According to r2SCAN+rVV10, BaMg2Sn2(100) surface (P4/nmm, tetragonal) (7.3 Å thin film) has a density of states within about 0.2 eV of the Fermi level of 0.362 states/eV per atom.